[optB88-vdW//r²SCAN+rVV10] amorphous HfO2 with 6.7 OH per nm², reaction Mo(NMe2)4 → Mo(NMe2)3* + NMe2* (Mo(NMe2)4 = tetrakis(dimethylamido)molybdenum), 1.19 nm² cell (remark: not checked against measurements; one patch of a glass that a learned potential made; other bonds change too): reaction energy before product desorption, relative to the separated reactants, with the surface annealed = -0.32 eV